{"compound": "RhSi2", "space_group": "Fm-3m", "method": "revTPSS", "formation energy [eV/atom]": -0.51}